triclinic CrTa2O6 (space group P-1) by r2SCAN+U -> Cr-projected spin moment magnitude from a calculation with spin-orbit coupling 3.04 μB
monoclinic Na3Np2TiS6 (space group C2/m) by r2SCAN meta-GGA -> Np-projected spin moment magnitude from a calculation with spin-orbit coupling 3.42 μB, Ti-projected spin moment magnitude from a calculation with spin-orbit coupling 0.98 μB, total spin magnetic moment with spin-orbit coupling 8.74 μB per formula unit
Cs2HgNbCl6 (space group C2/m) by r2SCAN+rVV10 -> Nb-projected spin moment magnitude from a calculation with spin-orbit coupling 0.63 μB, total spin magnetic moment with spin-orbit coupling 1.00 μB per formula unit
Tl3Zn2NiF9 (space group P-3m1) by r2SCAN+U -> Ni-projected spin moment magnitude from a calculation with spin-orbit coupling 1.76 μB
tetragonal Mn3Ir (space group P4/mmm) by r2SCAN meta-GGA -> Mn-projected spin moment magnitude from a calculation with spin-orbit coupling 3.75 μB, Ir-projected spin moment magnitude from a calculation with spin-orbit coupling 0.53 μB, total spin magnetic moment with spin-orbit coupling 4.43 μB per formula unit
tetragonal cobalt mercury selenocyanate (HgCo(SeCN)4) (space group I-4) by r2SCAN meta-GGA -> Co-projected spin moment magnitude from a calculation with spin-orbit coupling 2.39 μB, total spin magnetic moment with spin-orbit coupling 3.00 μB per formula unit
orthorhombic Hf3MnB7 (space group Cmcm) by r2SCAN meta-GGA -> Mn-projected spin moment magnitude from a calculation with spin-orbit coupling 1.67 μB, total spin magnetic moment with spin-orbit coupling 1.63 μB per formula unit
trigonal CdNiIO6 (space group P-31c) by r2SCAN meta-GGA -> Ni-projected spin moment magnitude from a calculation with spin-orbit coupling 0.85 μB
CoSb2O6 (space group P42/mnm) by r2SCAN+U -> Co-projected spin moment magnitude from a calculation with spin-orbit coupling 2.61 μB
orthorhombic Sr2MgNpS5 (space group Cmc21) by r2SCAN meta-GGA -> Np-projected spin moment magnitude from a calculation with spin-orbit coupling 2.76 μB
rhombohedral Li4Mn3TaS8 (space group R-3m) by r2SCAN meta-GGA -> Mn-projected spin moment magnitude from a calculation with spin-orbit coupling 4.09 μB, total spin magnetic moment with spin-orbit coupling 4.61 μB per formula unit
hexagonal AgNi2AuO4 (space group P-6m2) by r2SCAN+U -> Ni-projected spin moment magnitude from a calculation with spin-orbit coupling 1.34 μB, Au-projected spin moment magnitude from a calculation with spin-orbit coupling 0.15 μB, total spin magnetic moment with spin-orbit coupling 2.12 μB per formula unit
cubic perovskite TlMnCl3 (space group Pm-3m) by r2SCAN+U+rVV10 -> Mn-projected spin moment magnitude from a calculation with spin-orbit coupling 4.42 μB
AgMnAtO6 (space group P312) by r2SCAN meta-GGA -> Mn-projected spin moment magnitude from a calculation with spin-orbit coupling 2.43 μB, total spin magnetic moment with spin-orbit coupling 2.94 μB per formula unit
triclinic Rb2NiPu3O12 (space group P-1) by r2SCAN+U -> Ni-projected spin moment magnitude from a calculation with spin-orbit coupling 1.64 μB, total spin magnetic moment with spin-orbit coupling 5.81 μB per formula unit
trigonal Pu3I7Cl (space group P3m1) by r2SCAN+rVV10 -> Pu-projected spin moment magnitude from a calculation with spin-orbit coupling 4.87 μB, total spin magnetic moment with spin-orbit coupling 15.58 μB per formula unit